First-principles data

According to HISS, an O atom in an interstitial position near the boundary between monoclinic HfO₂(001) and amorphous SiO₂ (d = 0.1 Å from interface 2 into a-SiO₂, bonding: 2 Si (q = 0), 2 Si (q = -2)) (remark: one site in one model; shallow levels aren't counted; includes a wider rearrangement of the stack; the defect moves or rebonds away from this site; its depth differs with its charge) has a stable charge with the Fermi level at the VBM of monoclinic HfO2 of 0.00 e and a stable charge with the Fermi level at the CBM of monoclinic HfO2 of -2 e.